Compound; Symmetry; Case; Theory; Seebeck coefficient with 10¹⁹ electrons per cm³ at 300 K from the bands alone [μV/K]; Conductivity mass with 10¹⁹ electrons per cm³ at 300 K [mₑ]; Complexity factor with 10¹⁹ electrons per cm³ at 300 K; Peak power factor with electrons at 300 K for 10 fs [μW/(cm K²)]; Peak power factor with electrons at 300 K for 10 fs along the best axis [μW/(cm K²)]; Ratio of the best axis's peak power factor with electrons at 300 K to the worst axis's at that doping
Mg2Ni3O8; P63mc; temperature: 300, bands: hse06, doping: 19; Boltzmann transport at a constant relaxation time (r²SCAN's bands fitted to HSE06's, with spin-orbit coupling); -412; 1.30; 2.6; 12.4; 15.1; 2.8
rhombohedral Sc2CO; R-3m; temperature: 300, bands: hse06, doping: 19; Boltzmann transport at a constant relaxation time (r²SCAN's bands fitted to HSE06's, with spin-orbit coupling); -259; 0.26; 4.7; 10.1; 10.8; 1.2
beta-Li3N; P63/mmc; temperature: 300, bands: hse06, doping: 19; Boltzmann transport at a constant relaxation time (r²SCAN's bands fitted to HSE06's, with spin-orbit coupling); -229; 0.36; 2.0; 5.1; 6.6; 1.5
tetragonal Ag2ZnGeTe4; I-4; temperature: 300, bands: hse06, doping: 19; Boltzmann transport at a constant relaxation time (r²SCAN's bands fitted to HSE06's, with spin-orbit coupling); -224; 0.30; 2.5; 5.7; 6.3; 1.4
rhombohedral KAg3Sn4Ge3Si3As12; R3; temperature: 300, bands: hse06, doping: 19; Boltzmann transport at a constant relaxation time (r²SCAN's bands fitted to HSE06's, with spin-orbit coupling); -161; 0.32; 1.0; 2.3; 3.2; 1.8